First-principles data

With HSE06, we obtain for YFe2GeSi in I4mm (+0.75% biaxial strain in the (001) plane) (remark: doubtful: the run may have ended in a false, metastable or unconverged electronic or spin state) a net spin moment of 0.52 μB per atom. With GGA-PBEsol, we obtain for Mn2Al3 in I4/mmm a net spin moment of 0.56 μB per atom. With r²SCAN, we obtain for MnPtNi4 in Cmmm (under uniaxial strain of +1.5% in the [100] direction) a net spin moment of 1.17 μB per atom. With PBEsol+SOC, we obtain for D022 VPd3 in I4/mmm a net spin moment of 0.12 μB per atom.